Calculations on Rb3K3H4F2 in C2, no. 5 with PBEsol yield a harmonic average of the effective mass of holes over crystal directions of 1.375 m_0, an isotropic shear modulus μ (Hill approximation) of 11.62 GPa, a Hill-averaged Young's modulus of 28.49 GPa, a ν_VRH of 0.226 and a longitudinal acoustic velocity (polycrystalline average) of 3.589 km s⁻¹.
Calculations on NiCo4Fe4Mn in P4mm, no. 99 with PBEsol+DMFT yield a maximum dynamically screened moment of a d shell in the paramagnetic state of 1.749 μ_B and a largest instantaneous d-shell moment m_inst of 2.376 μ_B.